DFT results

At the PBEsol+D3(BJ) level, a (11-20)-oriented In<sub>2</sub>GaAl<sub>2</sub>As<sub>5</sub> surface (R3m) (4.1 Å thick film) shows an ionization energy of 5.29 eV.
According to r2SCAN meta-GGA, a (10-10)-oriented CoNiSi<sub>4</sub> surface (R-3m) (6.5 Å thick film) has a density of states within about 0.2 eV of the Fermi level of 0.463 states/eV per atom.
According to SevenNet-l3i5 (machine-learned potential), a neutral O vacancy (site 4 of 6) in Zn3InAlO6 (R3m) (33-atom cell, from the pure elements) has a defect formation energy of 6.53 eV.
At the DFT (PBE) level, a (001)-oriented C54 titanium disilicide surface (Fddd) (4.3 Å thick film) shows a surface energy of 1.81 J/m2.
According to r2SCAN+D3(BJ), a (10-10)-oriented In<sub>5</sub>GaN<sub>6</sub> surface (P31m) (5.2 Å thick film) has an ionization energy of 5.13 eV.
According to DFT-LDA, a two-dimensional (2D) nanosheet of Hf<sub>2</sub>S<sub>3</sub>Se (Cm) (1-layer) has a mean electron mass of 0.36 m_e.
At the PBE+D3(BJ) level, a two-dimensional (2D) nanosheet of NdOI (P4/nmm) (1-layer) shows a work function of 5.18 eV.
At the MACE-MPA-0 (machine-learned potential) level, Y3Sc2AlN6 (P3m1) shows an energy of formation of -1.62 eV/atom.
According to r2SCAN meta-GGA, a neutral Se vacancy (site 3 of 4) in Hf3TiS4Se4 (P3m1) (48-atom cell, from the pure elements) (remark: doubtful: it includes the strain energy of another functional's geometry) has a defect formation energy of 2.03 eV.
According to DFT (PBEsol), a neutral H interstitial defect in rock salt scandium nitride (Fm-3m) (32 atoms per supercell) has a largest shift of a host atom of 0.122 Å.
According to PBE+D3(BJ), HfZrSe3Te (P21/m) has a mean spacing of the layers of 6.239 Å.
According to DFT (PBE), a (001)-oriented Ir<sub>2</sub>Al<sub>9</sub> surface (P2<sub>1</sub>/c) (4.4 Å thick film) has a density of states at the Fermi level of 0.509 states/eV per atom.
According to LAK, a W dopant on a Ta site in TaNb<sub>3</sub>N<sub>4</sub> (P-6m2) (substituted fraction x = 1/4) has a density of states within about 0.4 eV of the Fermi level of 0.073 states/eV per atom.
According to WC, a two-dimensional (2D) nanosheet of Hf<sub>3</sub>ZrS<sub>8</sub> (P-3m1) (1-layer) has a mean electron mass of 0.39 m_e.
According to r2SCAN+D4, a two-dimensional (2D) nanosheet of InGaSe<sub>2</sub> (P6<sub>3</sub>mc) (2 ML) (remark: doubtful) has an electron affinity of 4.58 eV.
At the MACE-MPA-0 (machine-learned potential) level, a (100)-oriented Ag<sub>2</sub>InAlSe<sub>4</sub> surface (I-4) (12.0 Å thick film) shows a surface energy of 0.51 J/m2.
According to DFT (PBE), a neutral Bi vacancy in R-phase bismuth ferrite (30 atoms per supercell) has a net spin moment of the cell of 1 μB and a largest spin moment on one atom of 3.441 μB.
According to DFT (PBE), a (11-20)-oriented Ga<sub>2</sub>Al<sub>2</sub>As<sub>3</sub>Sb surface (R3m) (10.4 Å thick film) has an electron affinity of 4.22 eV.
According to DFT (PBEsol), TaNb3Bi4 (C2) has an energy of formation of 0.38 eV/atom.
At the DFT (PBEsol) level, Y2Sc2Si3 (P-6m2) shows a volume of 24.6 Å³/atom.
According to DFT (PBEsol), a neutral Cr-on-Co antisite in spinel CoCr2O4 (Fd-3m) (28-atom cell, from the pure elements) has a defect formation energy of -1.07 eV.
At the DFT (PBEsol) level, a neutral N vacancy (site 7 of 8) in SnGe<sub>5</sub>N<sub>8</sub> (Pm) (28 atoms per supercell) shows a mean outward shift of the defect site's first shell of neighbours of -0.127 Å and a largest shift of a host atom of 0.235 Å.
As measured, MoO2 (P21/c) has a work function of 5.9 eV (photoemission spectroscopy). According to DFT (PBEsol), the (001) surface of rutile MoO2 (P42/mnm) (6.7 Å film) has a work function of 3.83 eV.
At the HSE06 hybrid DFT level, a (110)-oriented germanium diselenide surface (I-42d) (10.7 Å thick film) shows an electron affinity of 4.47 eV.